First-principles data

PbLaLiSeTe₂ (Cmcm); r²SCAN; calculated lowest direct band-gap energy E_dir 1.975 eV